Computed values

formula  case  theory  remark  Cd 3d core-level shift relative to the perfect crystal [eV]
cubic CdTe  point defect V_{Te}, charge 0, atom: Cd with 1 Cd at 2.82 Å and 3 Te at 2.99 to 3.14 Å, 2.0 Å from the defect  PBEsol ΔSCF on r²SCAN geometries  such values missed their lab check, which had only other elements  -0.26